DFT results

Within r²SCAN+rVV10, the reaction RuO4 → RuO3* + O* on Cu (111), bare (lateral cell area: 0.88 nm²) is found to have a Bader partial charge on the reacting Cu atom in the transition-state structure of 0.26 e, a Bader partial charge on the reacting Ru atom in the transition-state structure of 1.47 e and a Bader partial charge on the reacting O atom in the transition-state structure of -1.01 e. Within HSE06 on r²SCAN geometries, a Ga atom (neighbours O at 1.84, 1.86, 1.87 and 1.89 Å; nearest metal Ga at 3.08 Å; 4.4 Å from the defect) at an O vacancy (charge +1; the missing O was bonded to 1 In and 2 Ga; nearest metals Ga at 1.6 Å, Ga at 1.7 Å, In at 2.6 Å, Ga at 3.3 Å and In at 3.7 Å) in a-InGaO (In:Ga = 1:5) (remark: a learned potential made the glass; this form is never the stable one in HSE06) is found to have a l = 0 component of the spin population in the atom's PAW augmentation sphere of 0.004 electrons, a p spin population ρp inside the atom's PAW sphere of 0.005 electrons and a d spin density integrated over the atom's PAW sphere of 0.001 electrons. Within rev-vdW-DF2, a 2-atom Cu cluster on monolayer 1T-PtSe2 (unreacted with the surface) (remark: the same calculation in r2SCAN+rVV10 missed its lab check) is found to have an energy of the heaped or upright form less the flat-lying form of 0.29 eV. The reaction O-H* + Ru(EtCp)(NC4H4) → O-Ru(NC4H4)* + EtCpH (Ru(EtCp)(NC4H4) = (ethylcyclopentadienyl)(pyrrolyl)ruthenium) on amorphous Ta2O5 with 4.7 OH per nm² (1.27 nm² cell, gas at 10 Pa) was studied in transition-state theory on ωB97M-V//r²SCAN+rVV10 (remark: r2SCAN+rVV10 missed its lab check on sticking probabilities; one patch of a glass that a learned potential made; the product can fall back, so it assumes a further step that takes 1 s; the slab has a lower form; with estimated vibrations), where its base-10 logarithm of the per-site net rate in s⁻¹ at 150 °C, assuming no competing reactions equals -21.2, its base-10 logarithm of the per-site net rate in s⁻¹ at 250 °C, assuming no competing reactions equals -13.9, its base-10 logarithm of the per-site net rate in s⁻¹ at 350 °C, assuming no competing reactions equals -8.9 and its base-10 logarithm of the per-site net rate in s⁻¹ at 450 °C, assuming no competing reactions equals -6.4. Within r²SCAN, an O atom (bonded to 2 In, 1 Ga and 1 Zn; to 1 In, 1 Ga and 1 Zn without the defect; 2.61 Å from the defect) at an O vacancy holding one H (charge +1; as H on metal; the missing O was bonded to 2 In and 1 Zn; nearest metals In at 2.1 Å, In at 2.1 Å, Zn at 2.3 Å, Ga at 2.9 Å and Zn at 3.1 Å) in amorphous InGaZnO4 (remark: not checked against measurements; a learned potential made the glass; the structure isn't a minimum in HSE06; without the cell's charged background, about 0.2 eV higher per unit of positive charge; with the core hole its sign may differ) is found to have an O 1s XPS binding energy shift (initial-state approximation) referenced to the mean of all O sites in the defect-free film of 0.55 eV and an O 1s binding energy shift in the initial-state approximation, relative to the same atom without the defect of 0.50 eV. An O atom (bonded to 2 In and 2 Zn; 3.64 Å from the defect) at interstitial H (charge +1; as a hydroxyl; nearest metals Zn at 2.4 Å, Zn at 2.5 Å, Ga at 2.6 Å, In at 2.7 Å and In at 2.8 Å) in a-InGaZnO (In:Ga:Zn = 4:2:3) was studied in LAK on r²SCAN geometries (remark: such values missed their lab check; a learned potential made the glass), where its electric quadrupole coupling constant C_Q of the O-17 nucleus equals 2.11 MHz. Within LAK, TaIrSi (space group No. 62) (crystal structure from r2SCAN, cell edges b, a, c in order of increasing length) is found to have a (ρ₀λ)_a, constant mean free path of 52.7 ×10⁻¹⁶ Ω m², a resistivity–mean free path product for transport along b, constant-λ approximation of 36.4 ×10⁻¹⁶ Ω m², a c-axis ρ₀λ figure of merit in the constant-mean-free-path approximation of 60.0 ×10⁻¹⁶ Ω m² and a resistivity times electron mean free path (same λ for all states, from the directional mean of the conductivity) of 47.5 ×10⁻¹⁶ Ω m². Within RPBE//rev-vdW-DF2, the (111) surface plane of PtSi (platinum silicide) (space group No. 62) (outer planes as cut: Si/Pt/Si/Si at depths of 0.0/0.3/0.4/0.5 Å, axes: 5.7 × 3.6 × 6.0 Å) (remark: not checked against measurements) is found to have a surface formation energy (at mid-range chemical potentials) of 1.05 J/m². An O atom (bonded to 2 In and 2 Zn; 3.28 Å from the defect) at interstitial H (charge -1; as H on metal; nearest metals Zn at 1.6 Å, Zn at 1.7 Å, Zn at 2.7 Å, Zn at 2.8 Å and In at 2.8 Å) in a-InZnO (In:Zn = 1:5) was studied in LAK on r²SCAN geometries (remark: such values missed their lab check; a learned potential made the glass; usually not the lowest form at this charge), where its electric quadrupole coupling constant C_Q of the O-17 nucleus equals 1.72 MHz. Ag on the Mo site (Ag_Mo) in 2H-molybdenum disulphide (using elemental reference phases for the atomic chemical potentials) was studied in rev-vdW-DF2 with HSE06 band edges (remark: not checked against measurements), where its formation energy with the Fermi level at midgap equals 6.54 eV and its favored charge state for the Fermi level at the gap center equals -1 e. gaseous InF3(thf) (name: trifluoro(tetrahydrofuran)indium) was studied in ωB97M-V//ωB97X-D3(BJ), where its contribution of indium 5s atomic orbitals to the molecular orbital holding the excess electron in the dissociated anion equals 49 %, its contribution of indium 5p atomic orbitals to the molecular orbital holding the excess electron in the dissociated anion equals 23 %, its contribution of fluorine 2p atomic orbitals to the molecular orbital holding the excess electron in the dissociated anion equals 22 %, its excess-electron MO character beyond the occupied free-atom AO shells in the dissociated anion equals 6 % and its RMS radius of the excess-electron orbital in the fragmented anion equals 1.8 angstrom. Within HSE06, an N vacancy near the interface of Si3N4 on Si(111) (2.9 Å into the amorphous Si3N4 from interface 2, at a site bonded to 3 Si) (remark: one site in one model; this method missed its lab check) is found to have an a_iso (29Si, atom with the most spin, q = 0) of -669.4 MHz.